Formula & Symmetry & Case & Theory & Remark & Computed energy gap [eV] \\
\hline
NpMn2Si2 & P4/mmm & - & LDA & - & 0.00 \\
NaAgI6 & P-1 & +0.75% (001) biaxial strain & AM05 & doubtful: it relaxed to a cell whose proportions differ from the given one's by over 8% & 0.27 \\
V2MoNi & P4/mmm & under 3 GPa pressure & HSE06 & - & 0.00 \\
In3GaNSb3 & Pm & - & HSE06 & - & 0.00 \\